Simulation summary

Within HSE06 at r2SCAN's lattice, C_As in c-BAs (charge -1, Td symmetry) is found to have a ⟨d(C–B)⟩ (defect C, 4 neighbors, 64-site cell, 1 k-point) of 1.728 Å.